Computed values

- Pd2Ni2GeSi (P4mm): LDA density of states within about 0.2 eV of the Fermi level 0.159 states/eV per atom
- Ge2W (No. 139), biaxial ε∥ = -2%, (001) plane: r2SCAN+rVV10 density of states within about 0.2 eV of the Fermi level 0.233 states/eV per atom, mean Fermi velocity 4.860 10⁵ m/s, energy relative to the unstrained cell 17.50 meV/atom, mean in-plane stress, positive in tension -9.582 GPa
- Cu2FePd3 (No. 123): HSE06 density of states within about 0.2 eV of the Fermi level 0.211 states/eV per atom, spin polarisation near the Fermi level -14.36 %, largest spin moment on one atom 3.768 μB
- CuLa2Sr (No. 99), keeping the SrLa2Ag lattice: PBEsol density of states within about 0.2 eV of the Fermi level 1.193 states/eV per atom, mean Fermi velocity 2.501 10⁵ m/s, Drude plasma energy (mean over directions) 3.129 eV, Drude plasma energy (in the basal plane) 3.338 eV, Drude plasma energy (along c) 2.660 eV, resistivity times mean free path, ρλ (mean over directions) 18.61 10⁻¹⁶ Ω m²